| compound | symmetry | case | functional | calculated smallest direct gap [eV] |
|---|---|---|---|---|
| yttrium orthoaluminate (YAlO3) | No. 167 | on the lattice of YCrO3 | PBE+U | 4.637 |
| La2TaNbO8 | No. 5 | - | HSE06@PBE | 5.953 |
| Mg3PAs | No. 25 | +3% biaxial strain in the (001) plane, other dimensions held | GW (G0W0@PBE) | 1.748 |
| ZrPtS4 | No. 10 | - | GW (G0W0@PBE) | 1.354 |
| ordered Ge0.75Si0.25O2 | No. 65 | - | HSE06@PBE | 4.155 |
| ordered MgS0.25Se0.75 | No. 160 | - | HSE06 hybrid DFT | 3.547 |
| Cd4SSeTe2 | No. 111 | - | r2SCAN0 | 2.223 |
| InScAl2N4 | P3m1 | - | GW (G0W0@PBE) | 2.624 |